First-principles data

Formula, System, Functional, Remark, Result
amorphous HfO2 with 6.7 OH per 100 Å² of surface, "reaction C11H19O2* + H2O → Hthd + OH* at a full inhibitor layer of 2,2,6,6-tetramethyl-3,5-heptanedione (enol) (bound by Hthd + OH* → C11H19O2* + H2O; 1.7 per nm²), in-plane cell area 1.19 nm², pressure of the gas 10 Pa", transition-state theory on r²SCAN+rVV10, this method missed its lab check on layers' densities and losses; crowded by its periodic images; one patch of a glass that a learned potential made, "log10 of the net rate per site in s⁻¹, ignoring competing reactions (150 °C) -9.1; log10 of the net rate per site in s⁻¹, ignoring competing reactions (250 °C) -6.8; log10 of the net rate per site in s⁻¹, ignoring competing reactions (350 °C) -5.5; log10 of the net rate per site in s⁻¹, ignoring competing reactions (450 °C) -4.6"
clean TiN (100) facet, "reaction [C3H5O]* + Ru(tmm)(CO)3 → [C3H5O]Ru(tmm)(CO)2* + CO (Ru(tmm)(CO)3 = tricarbonyl(trimethylenemethane)ruthenium) at a full inhibitor layer of acetone (bound by acetone → C3H5O* + ½ H2; 3.4 per nm²), less one molecule per cell,, in-plane cell area 1.78 nm², pressure of the gas 10 Pa", transition-state theory on r²SCAN+rVV10, not checked against measurements; with estimated vibrations, "log10 of the net rate per site in s⁻¹, ignoring competing reactions (150 °C) -9.5; log10 of the net rate per site in s⁻¹, ignoring competing reactions (250 °C) -8.2; log10 of the net rate per site in s⁻¹, ignoring competing reactions (350 °C) -7.3"
amorphous SiO2 with 4.1 OH per 100 Å² of surface, "reaction Mo(CO)6 → Mo(CO)5* + CO at a full inhibitor layer of octylphosphonic acid (bound by OctPO3H2 + OH* → PC8H18O3* + H2O; 4.1 per nm²), in-plane cell area 1.45 nm², pressure of the gas 10 Pa", transition-state theory on ωB97M-V//r²SCAN+rVV10, "not checked against measurements; from a constrained structure, not a true saddle; one patch of a glass that a learned potential made; the final products' energy is unknown; the slab has a lower form; with estimated vibrations", "log10 of the net rate per site in s⁻¹, ignoring competing reactions (150 °C) -65.5; log10 of the net rate per site in s⁻¹, ignoring competing reactions (250 °C) -53.1; log10 of the net rate per site in s⁻¹, ignoring competing reactions (350 °C) -44.6"
clean (110) surface of tungsten, "reaction Hf(NMe2)4 → C8H23HfN4* + H* (by C-H scission; Hf(NMe2)4 = tetrakis(dimethylamido)hafnium) at a full inhibitor layer of benzoic acid (bound by PhCOOH → C7H5O2* + ½ H2; 2.0 per nm²), less one molecule per cell,, in-plane cell area 1.48 nm², pressure of the gas 10 Pa", transition-state theory on rev-vdW-DF2//r²SCAN+rVV10, not checked against measurements; assumes that the H is carried off; with estimated vibrations, "log10 of the net rate per site in s⁻¹, ignoring competing reactions (150 °C) 4.1; log10 of the net rate per site in s⁻¹, ignoring competing reactions (250 °C) 4.1; log10 of the net rate per site in s⁻¹, ignoring competing reactions (350 °C) 4.0"
clean (0001) surface of ruthenium, "reaction [C5H6O2]H* + Ru(acac)2(CO)2 → [C5H6O2]Ru(acac)(CO)2* + Hacac (Ru(acac)2(CO)2 = bis(acetylacetonato)dicarbonylruthenium) at a full inhibitor layer of acetylacetone (enol) (bound by Hacac → C5H7O2* + ½ H2; 2.5 per nm²), in-plane cell area 1.57 nm², pressure of the gas 10 Pa", transition-state theory on rev-vdW-DF2//r²SCAN+rVV10, not checked against measurements; an unconfirmed saddle; the separated products may be too high; with estimated vibrations, "log10 of the net rate per site in s⁻¹, ignoring competing reactions (150 °C) -22.0; log10 of the net rate per site in s⁻¹, ignoring competing reactions (250 °C) -18.5; log10 of the net rate per site in s⁻¹, ignoring competing reactions (350 °C) -16.0"
clean (111) surface of copper, "reaction [C6H6N]* + CoCp(CO)2 → C5H5* + [C6H6N]Co(CO)2 (CoCp(CO)2 = dicarbonyl(cyclopentadienyl)cobalt) at a full inhibitor layer of aniline (bound by aniline → C6H6N* + ½ H2; 5.4 per nm²), less one molecule per cell,, in-plane cell area 1.48 nm², pressure of the gas 10 Pa", transition-state theory on rev-vdW-DF2//r²SCAN+rVV10, "not checked against measurements; a higher saddle may lie on the way; a lower path may exist; an inhibitor lifts off the surface, over an unknown barrier; from a constrained structure, not a true saddle; with estimated vibrations", "log10 of the net rate per site in s⁻¹, ignoring competing reactions (150 °C) -28.6; log10 of the net rate per site in s⁻¹, ignoring competing reactions (250 °C) -23.3; log10 of the net rate per site in s⁻¹, ignoring competing reactions (350 °C) -19.6"